Calculated properties

Al1 W2 [#129] by r2SCAN => density 14.07 g/cm³, energy above competing phases 38 meV/atom, states at Fermi level 0.51 per eV per atom